compound  system  method  bond length C-H [Å]  bond length C-C [Å]  bond length C-S [Å]  height above the adsorbate-free surface's top heavy atom [Å]
(101) face of alpha-cristobalite SiO2 carrying 4.9 hydroxyls per square nanometre as single silanols  C atom (in a molecule with no bond to the surface; bonded to 2 H, C and S) of intact adsorbed HexSH, coverage 0.61 per nm²  r²SCAN+rVV10  1.09  1.52  1.83  1.5